* CrOCl, atomically thin sheet, in-plane uniaxial ε = +0.5%, ⊥ shortest lattice translation: r²SCAN in-plane transverse strain -0.085 %